Simulation summary

compound & symmetry & method & calculated band gap [eV] \\
\hline
NaMg$_6$InS$_8$ & No. 225 & r²SCAN & 2.68 \\